Calculated properties

gas-phase dissociative electron attachment e⁻ + SiMe3(CH2tBu) → SiMe2(CH2tBu)⁻ + CH3 by CCSD(T)//ωB97X-D3(BJ) (remark: not checked against measurements) => thermochemical threshold energy at 0 K 2.82 eV
the gas-phase dissociative ionization e⁻ + FeF(CO)3 → FeF(CO)2⁺ + CO + 2 e⁻ by CCSD(T)//ωB97X-D3(BJ) (remark: not checked against measurements; some of this molecule's thresholds have a large triples correction; a ground state's spin is unsure) => thermochemical threshold energy at 0 K 8.39 eV
gas-phase dissociative electron attachment e⁻ + Cr(CO)4(NMe3) → Cr(CO)3(NMe3)⁻ + CO by B2GP-PLYP-D3(BJ)//ωB97X-D3(BJ) (remark: not checked against measurements; the double hybrid and the other functionals disagree; spin-contaminated) => thermochemical threshold energy at 0 K 2.24 eV
gas-phase dissociative electron attachment e⁻ + MgCp(iPr) → Mg(iPr)⁻ + Cp by r2SCAN-D4//ωB97X-D3(BJ) (remark: not checked against measurements) => thermochemical threshold energy at 0 K 2.61 eV